Computed values

| crystal | symmetry | system | theory | lowest zone-center optical phonon frequency (negative if imaginary) [cm-1] |
|---|---|---|---|---|
| rhombohedral CaO8Pd4 | R-3m, no. 166 | - | MACE-MPA-0 (machine-learned potential) | 113.6 |
| rhombohedral CS14 | R-3m, no. 166 | at a pressure of 4.5 GPa | HSE06+D3(BJ) | 37.76 |